Simulation summary

DFT (LDA) gives ScTiIr (space group Pnma) (remark: doubtful: it includes the strain energy of another functional's geometry) a formation energy per atom of -0.76 eV/atom.
DFT-r2SCAN predicts that Rb3LuSc2Po6 (space group C2/m) has a formation energy per atom of -1.24 eV/atom.
WC gives AgGa<sub>3</sub>Al (space group P6<sub>3</sub>mc) (remark: doubtful: it includes the strain energy of another functional's geometry) a formation energy per atom of 0.00 eV/atom.
MS1 predicts that Ta<sub>4</sub>GaTe<sub>4</sub>S<sub>4</sub> (space group F-43m) has a formation energy per atom of -0.68 eV/atom.
r2SCAN+rVV10 gives ordered FrBr<sub>0.4</sub>I<sub>0.6</sub> (space group C2/m) (remark: doubtful: it includes the strain energy of another functional's geometry) a formation energy per atom of -1.97 eV/atom.
PET-OMat-S (machine-learned potential) gives NiRu<sub>2</sub>Cu<sub>2</sub>Al<sub>5</sub> (space group Cm) a formation energy per atom of -0.35 eV/atom.
rev-vdW-DF2 predicts that Y3Rh2In (space group P4/mmm) (remark: doubtful: it includes the strain energy of another functional's geometry) has a formation energy per atom of -0.75 eV/atom.
DFT-HSE06 predicts that Cu<sub>2</sub>Al<sub>2</sub>Se<sub>3</sub>Te (space group C2) has a formation energy per atom of -0.72 eV/atom.